Computed values

1. HRbS (No. 11): r2SCAN+rVV10 nearest-neighbour bond length d(H–S) 1.35 Å, nearest-neighbour bond length d(Rb–S) 3.38 Å